Within DFT-PBEsol, a (100)-cut slab of Ti5Sn (thickness ≈ 8 Å, Zr substituted for the outermost Ti) is found to have an electronic density of states near the Fermi level (within about 0.2 eV) of 1.167 states/eV per atom.
Within HISS, a (001) film of MgTaGe (about 14 Å thick (on the ordered crystal's own axes), with In for the outermost Mg) is found to have an electronic density of states near the Fermi level (within about 0.2 eV) of 0.468 states/eV per atom.
The (110) surface of ZrPdAg in I4mm (12.3 Å film) was studied in rev-vdW-DF2, where its electronic density of states near the Fermi level (within about 0.2 eV) equals 0.635 states/eV per atom.
Within DFT-PBEsol, the (101) surface plane of HfVAu4 in P4/mmm, tetragonal (film thickness 12.8 Å) is found to have an electronic density of states near the Fermi level (within about 0.2 eV) of 0.823 states/eV per atom, a spin polarisation of the electronic states near the Fermi level of 31.92 % and a maximum site-projected spin moment of 2.066 μB.
Within DFT-PBEsol, the (110) surface plane of Sc2HfIn in P4/mmm, tetragonal (film thickness 6.9 Å) is found to have an electronic density of states near the Fermi level (within about 0.2 eV) of 1.270 states/eV per atom.
Within DFT-PBEsol, a (10-10)-cut slab of Mg3Y3Ir2Au (ca. 13 Å thick, in the ordered crystal's own setting, outermost Y sites occupied by Sc) is found to have an electronic density of states near the Fermi level (within about 0.2 eV) of 0.652 states/eV per atom.
TaNbWSi6 in Fmm2, orthorhombic was studied in r2SCAN+D3(BJ)-ATM, where its electronic density of states near the Fermi level (within about 0.2 eV) equals 0.243 states/eV per atom.
Within DFT-r2SCAN, a (10-10) film of Pd2Te3 (about 11 Å thick) (remark: doubtful) is found to have an electronic density of states near the Fermi level (within about 0.2 eV) of 0.295 states/eV per atom.
The (110) surface plane of SrMg2Y in P4/mmm, tetragonal (film thickness 5.6 Å) was studied in optB88-vdW, where its electronic density of states near the Fermi level (within about 0.2 eV) equals 1.017 states/eV per atom.
A (0001) film of Ca2Mg4Zn (about 15 Å thick (on the ordered crystal's own axes)) was studied in DFT (LDA), where its electronic density of states near the Fermi level (within about 0.2 eV) equals 0.739 states/eV per atom.
Within DFT-r2SCAN, a (100)-cut slab of ScHfCu (thickness ≈ 8 Å, Ni substituted for the outermost Cu) is found to have an electronic density of states near the Fermi level (within about 0.2 eV) of 0.892 states/eV per atom, a spin polarisation of the electronic states near the Fermi level of 3.08 % and a maximum site-projected spin moment of 0.407 μB.
The (10-10) surface plane of RhCo2NiAl4 in R-3m, rhombohedral (film thickness 3.5 Å) was studied in DFT (LDA), where its electronic density of states near the Fermi level (within about 0.2 eV) equals 0.710 states/eV per atom, its spin polarisation of the electronic states near the Fermi level equals -6.16 % and its maximum site-projected spin moment equals 0.157 μB.